Computed values

- Zn₂Ta (I4/mmm): HSE06 density of states within about 0.2 eV of the Fermi level 0.258 states/eV per atom, mean Fermi velocity 7.848 10⁵ m/s, shear modulus (Hill average) 71.71 GPa, Young's modulus (Hill average) 182.3 GPa, Poisson's ratio (Hill average) 0.271, longitudinal speed of sound in a polycrystal 4.511 km/s
- rutile vanadium(IV) oxide: v2-sregTM density of states within about 0.2 eV of the Fermi level 0.473 states/eV per atom, spin polarisation near the Fermi level 99.92 %, largest spin moment on one atom 1.057 μB
- RuNbO₄ (Cmmm): AM05 density of states within about 0.2 eV of the Fermi level 0.708 states/eV per atom
- PdCo₂FeN (P4/mmm), [110]–[001] shear strain: +2.25%: OFR2 density of states within about 0.2 eV of the Fermi level 0.657 states/eV per atom, spin polarisation near the Fermi level -60.08 %, largest spin moment on one atom 2.781 μB, energy relative to the unstrained cell 1.445 meV/atom, shear stress 1.785 GPa
- MoS3 (Imma): TASK density of states within about 0.2 eV of the Fermi level 0.592 states/eV per atom
- strontium pernitride (I4/mmm): PBEsol density of states within about 0.2 eV of the Fermi level 0.483 states/eV per atom, mean Fermi velocity 5.400 10⁵ m/s, Drude plasma energy (mean over directions) 5.238 eV, Drude plasma energy (in the basal plane) 4.376 eV, Drude plasma energy (along c) 6.633 eV, resistivity times mean free path, ρλ (mean over directions) 10.75 10⁻¹⁶ Ω m²
- Al₄CuTa (P4/mmm): r²SCAN+SOC density of states within about 0.2 eV of the Fermi level 0.467 states/eV per atom
- TiW (Fd3̄m): HSE06 density of states within about 0.2 eV of the Fermi level 1.036 states/eV per atom
- TaNbSiC3 (P3m1), on the lattice of TaCrSiC3: LDA density of states within about 0.2 eV of the Fermi level 0.435 states/eV per atom
- silver indium ditelluride (R3̄m): PBEsol (remark: doubtful) density of states within about 0.2 eV of the Fermi level 0.501 states/eV per atom
- AlCuNiMo (F4̄3m): HLE17 density of states within about 0.2 eV of the Fermi level 0.547 states/eV per atom, mean Fermi velocity 2.009 10⁵ m/s, spin polarisation near the Fermi level 52.68 %, largest spin moment on one atom 1.612 μB
- PtNiCa₂N (P4/mmm): HSE06 density of states within about 0.2 eV of the Fermi level 0.323 states/eV per atom, shear modulus (Hill average) 48.02 GPa, Young's modulus (Hill average) 122.4 GPa, elastic constant C11 144.8 GPa, elastic constant C12 40.07 GPa, elastic constant C13 45.09 GPa
- LiPt₂B (P3̄m1): LDA density of states within about 0.2 eV of the Fermi level 0.300 states/eV per atom, mean Fermi velocity 5.384 10⁵ m/s
- Rh₂W (Cmcm): HSE06 density of states within about 0.2 eV of the Fermi level 0.487 states/eV per atom
- Y2Ag2ZnHgGa4 (C222): rVV10+U density of states within about 0.2 eV of the Fermi level 0.369 states/eV per atom
- Al₆CuIrTi (P4mm): HSE06 density of states within about 0.2 eV of the Fermi level 0.314 states/eV per atom
- Ta₃Mo (Immm), pressure: 8 GPa: MS0 density of states within about 0.2 eV of the Fermi level 0.869 states/eV per atom, mean Fermi velocity 5.177 10⁵ m/s
- AgY₄La (P4/mmm): r2SCAN density of states within about 0.2 eV of the Fermi level 1.567 states/eV per atom, Drude plasma energy (mean over directions) 3.289 eV, Drude plasma energy (in the basal plane) 3.667 eV, Drude plasma energy (along c) 2.358 eV, resistivity times mean free path, ρλ (mean over directions) 14.05 10⁻¹⁶ Ω m², resistivity times mean free path, ρλ (in the basal plane) 11.92 10⁻¹⁶ Ω m²
- NbTiMo2 (F-43m): LDA (VWN) density of states within about 0.2 eV of the Fermi level 1.086 states/eV per atom, mean Fermi velocity 5.176 10⁵ m/s
- Mg4AuCu3 (P4/mmm): HSE06 density of states within about 0.2 eV of the Fermi level 0.248 states/eV per atom
- ZnRh₂Ba₂ (Immm): PBEsol density of states within about 0.2 eV of the Fermi level 0.367 states/eV per atom, shear modulus (Hill average) 18.42 GPa, Young's modulus (Hill average) 49.89 GPa, Drude plasma energy (mean over directions) 3.468 eV, resistivity times mean free path, ρλ (mean over directions) 23.58 10⁻¹⁶ Ω m², Poisson's ratio (Hill average) 0.354
- NiAlO3 (R-3): r2SCAN density of states within about 0.2 eV of the Fermi level 0.410 states/eV per atom, spin polarisation near the Fermi level 100 %, largest spin moment on one atom 1.010 μB
- W₃Ta (Immm), (001) plane strained biaxially by +2%, remaining dimensions unchanged: r²SCAN+SOC density of states within about 0.2 eV of the Fermi level 0.338 states/eV per atom, mean Fermi velocity 7.253 10⁵ m/s, energy relative to the unstrained cell 25.34 meV/atom, mean in-plane stress, positive in tension 11.79 GPa
- GaAuNb₄C₂ (P6̄m2): r2SCAN density of states within about 0.2 eV of the Fermi level 0.369 states/eV per atom
- CuPt₂Rh (Pmmm): PBEsol density of states within about 0.2 eV of the Fermi level 1.320 states/eV per atom, mean Fermi velocity 2.598 10⁵ m/s, shear modulus (Hill average) 90.93 GPa, Young's modulus (Hill average) 244.2 GPa, Poisson's ratio (Hill average) 0.343, longitudinal speed of sound in a polycrystal 4.766 km/s
- titanium (Pm3̄n): TM density of states within about 0.2 eV of the Fermi level 2.082 states/eV per atom, spin polarisation near the Fermi level -21.79 %, largest spin moment on one atom 0.527 μB
- Au3Al2 (I4/mmm): r²SCAN-L density of states within about 0.2 eV of the Fermi level 0.267 states/eV per atom
- ScAuZnAl (F-43m): rSCAN density of states within about 0.2 eV of the Fermi level 0.273 states/eV per atom, mean Fermi velocity 8.780 10⁵ m/s
- indium monophosphide (P6̄m2): PBEsol density of states within about 0.2 eV of the Fermi level 0.475 states/eV per atom, mean Fermi velocity 8.695 10⁵ m/s, energy relative to the zinc blende structure 346.3 meV/atom
- AlRuMg₂ (P6₃/mmc): rSCAN density of states within about 0.2 eV of the Fermi level 0.445 states/eV per atom
- W₄NbSc (F4̄3m), at the lattice parameters of ScZrW₄: mBEEF density of states within about 0.2 eV of the Fermi level 0.392 states/eV per atom
- Mo₆Ta (R3̄m), ε_biax = +1% in the (0001) plane: PBEsol density of states within about 0.2 eV of the Fermi level 0.517 states/eV per atom, energy relative to the unstrained cell 4.030 meV/atom, mean in-plane stress, positive in tension 4.070 GPa